Within r2SCAN, Ga2NiCo (P4/mmm, no. 123) is found to have a formation energy of -0.3 eV per atom.
Within r2SCAN, ScZr11 (P6/mmm) is found to have a unscreened plasma energy of free electrons of 2.43 eV, a least unscreened plasma energy over polarisations of 2.30 eV, a lowest plasmon of 7.94 eV, a plasmonic quality −ε1/ε2 at 633 nm of 0.11, a sunlight absorbed by an opaque piece of 37 % and a daylight through a 10 nm film of 19 %.